DFT results

formula & symmetry & system & method & result \\
\hline
ordered VCl₁.₅Br₁.₅ & - & ultrathin sheet & DFT (PBE) & mean NN distance 2.443 Å; distance between the outermost atomic planes 2.822 Å; a-axis length 6.434 Å; ⟨d⟩ from the V site to its 6 NNs 2.463 Å \\
W₃VS₈ & P6̄m2 & ε_biax = -2.25% in the (0001) plane, all other strains zero & PBE+D3(BJ) & mean NN distance 2.375 Å; shortest V–X distance (X in the first shell) 2.324 Å; largest V–ligand distance in the first coordination shell 2.324 Å \\
Re2Te3S & - & sheet, on the lattice of W2Te3S & DFT (PBEsol) & mean NN distance 2.520 Å; distance between the outermost atomic planes 3.702 Å; ⟨d⟩ from the Re site to its 6 NNs 2.637 Å \\
NaSb & P4/mmm & keeping the NaBi lattice & DFT (PBE) & mean NN distance 3.443 Å; ⟨d⟩ from the Sb site to its 12 NNs 3.453 Å \\
ordered NbMo₀.₅W₀.₅S₄ & - & ultrathin sheet, strained -0.5% along both in-plane axes & DFT (PBE) & mean NN distance 2.436 Å; distance between the outermost atomic planes 3.173 Å; shortest W–X distance (X in the first shell) 2.422 Å; largest W–ligand distance in the first coordination shell 2.425 Å \\
In2GaAlP2As2 & Pm & +3.6% biaxial strain in the (010) plane, other dimensions held & DFT (PBE) & mean NN distance 2.525 Å; shortest As–X distance (X in the first shell) 2.529 Å; largest As–ligand distance in the first coordination shell 2.750 Å \\
CuInAsCl & R3m & on the lattice of CuGaAsCl & PBE+D3(BJ) & mean NN distance 2.497 Å; ⟨d⟩ from the In site to its 4 NNs 2.687 Å \\
ordered Sn₀.₁₂₅Si₀.₈₇₅C & R3m & -1.5% uniaxial deformation along [0001], cell otherwise fixed & DFT (PBE) & mean NN distance 1.883 Å; shortest Si–X distance (X in the first shell) 1.830 Å; largest Si–ligand distance in the first coordination shell 1.922 Å \\
germanium selenide & - & ultrathin sheet, uniaxial strain of +2% in the sheet plane, transverse to the shortest primitive vector, no Poisson relaxation & DFT (PBEsol) & mean NN distance 2.506 Å; distance between the outermost atomic planes 2.620 Å; shortest Se–X distance (X in the first shell) 2.506 Å; largest Se–ligand distance in the first coordination shell 2.660 Å \\
Pb₂OSe & P4̄m2 & keeping the Pb₂OS lattice & rev-vdW-DF2 & mean NN distance 2.716 Å; ⟨d⟩ from the Se site to its 4 NNs 2.716 Å \\
SnPb₃Se₄ & Cmmm & ε_biax = +1.5% in the (001) plane, all other strains zero & DFT (PBE) & mean NN distance 3.097 Å; shortest Se–X distance (X in the first shell) 3.076 Å; largest Se–ligand distance in the first coordination shell 3.161 Å \\
Ag₃In & Pm3̄m & keeping the Cd₃In lattice & DFT (PBEsol) & mean NN distance 3.144 Å; ⟨d⟩ from the Ag site to its 12 NNs 3.144 Å \\
ScPdSb & F4̄3m & keeping the ScNiSb lattice & DFT (PBEsol) & mean NN distance 2.613 Å; ⟨d⟩ from the Pd site to its 8 NNs 2.613 Å \\
Co₃Pt₂Pd₃ & P4mm & keeping the Co₃Pt₂Ni₃ lattice & DFT (PBEsol) & mean NN distance 2.462 Å; ⟨d⟩ from the Pd site to its 12 NNs 2.600 Å \\
ordered Sn₀.₅Ge₀.₅Se₀.₅Te₀.₅ & R3m & under +2.25% shear between [0001] and [11̄00] & DFT (PBE) & mean NN distance 2.862 Å; shortest Te–X distance (X in the first shell) 2.864 Å; largest Te–ligand distance in the first coordination shell 2.892 Å \\
K2LiVS4 & Fddd & +2% biaxial strain in the (001) plane, other dimensions held & DFT (PBEsol) & mean NN distance 2.462 Å; shortest V–X distance (X in the first shell) 2.150 Å; largest V–ligand distance in the first coordination shell 2.150 Å \\
B4 magnesium oxide & - & under +1.8% shear between [11̄00] and [0001] & DFT (PBE) & mean NN distance 1.988 Å; shortest O–X distance (X in the first shell) 1.988 Å; largest O–ligand distance in the first coordination shell 2.005 Å \\
ordered Sn₀.₂₅Si₀.₇₅ & P4̄m2 & keeping the GeSi₃ lattice & DFT (PBEsol) & mean NN distance 2.336 Å; ⟨d⟩ from the Sn site to its 4 NNs 2.463 Å \\
ZrMoCN & P3m1 & under +3% shear between [0001] and [112̄0] & DFT (PBEsol) & mean NN distance 2.190 Å; shortest Zr–X distance (X in the first shell) 2.273 Å; largest Zr–ligand distance in the first coordination shell 2.389 Å \\
LiIn₃ & Pm3̄m & keeping the YIn₃ lattice & DFT (PBEsol) & mean NN distance 3.229 Å; ⟨d⟩ from the Li site to its 12 NNs 3.229 Å \\
FePtNi₂ & Pmm2 & +1.5% uniaxial deformation along [100], cell otherwise fixed & DFT (PBEsol) & mean NN distance 2.522 Å; shortest Fe–X distance (X in the first shell) 2.452 Å; largest Fe–ligand distance in the first coordination shell 2.660 Å \\
platinum diselenide & - & ultrathin sheet, uniaxial strain εyy = +4%, y in-plane and ⊥ shortest lattice vector & DFT (PBEsol) & mean NN distance 2.502 Å; distance between the outermost atomic planes 2.534 Å; shortest Pt–X distance (X in the first shell) 2.502 Å; largest Pt–ligand distance in the first coordination shell 2.529 Å; in-plane strain perpendicular to the loading direction -1.081 % \\
Ti₄V₂CN & P3̄m1 & keeping the Ti₄Al₂CN lattice & DFT (PBEsol) & mean NN distance 2.276 Å; ⟨d⟩ from the V site to its 12 NNs 2.904 Å \\
gamma′-TiCo₃ & - & ε_biax = -3% in the (110) plane, all other strains zero & DFT (PBEsol) & mean NN distance 2.430 Å; shortest Ti–X distance (X in the first shell) 2.430 Å; largest Ti–ligand distance in the first coordination shell 2.505 Å \\
silicon diselenide & C2 & ε_biax = +2% in the (001) plane, all other strains zero & DFT (PBEsol) & mean NN distance 2.302 Å; shortest Si–X distance (X in the first shell) 2.277 Å; largest Si–ligand distance in the first coordination shell 2.337 Å \\
Hf₂ZrBC₂ & P3m1 & +2% uniaxial deformation along [0001], cell otherwise fixed & DFT (PBE) & mean NN distance 2.356 Å; shortest C–X distance (X in the first shell) 2.323 Å; largest C–ligand distance in the first coordination shell 2.355 Å \\
Cs₂LiFeF₆ & P3̄m1 & keeping the Rb₂LiFeF₆ lattice & DFT (PBE) & mean NN distance 2.184 Å; ⟨d⟩ from the Cs site to its 12 NNs 3.146 Å \\
YIn₄N₅ & C2/m & keeping the YSc₄N₅ lattice & DFT (r2SCAN) & mean NN distance 2.254 Å; ⟨d⟩ from the In site to its 6 NNs 2.284 Å \\
magnesium pyroarsenate & C2/m & keeping the Mg₂P₂O₇ lattice & DFT (PBEsol) & mean NN distance 1.726 Å; ⟨d⟩ from the As site to its 4 NNs 1.680 Å \\
RhCo & R3̄m & ε_biax = -3% in the (112̄0) plane, all other strains zero & DFT (PBEsol) & mean NN distance 2.415 Å; shortest Co–X distance (X in the first shell) 2.341 Å; largest Co–ligand distance in the first coordination shell 2.600 Å \\
BaPbSn₂S₄ & C2/m & ε_biax = +1.5% in the (010) plane, all other strains zero & DFT (PBEsol) & mean NN distance 2.852 Å; shortest Pb–X distance (X in the first shell) 2.961 Å; largest Pb–ligand distance in the first coordination shell 2.996 Å \\
Ta₄B₃ & R3m & keeping the Ta₄C₃ lattice & DFT (PBE) & mean NN distance 2.211 Å; ⟨d⟩ from the B site to its 6 NNs 2.232 Å \\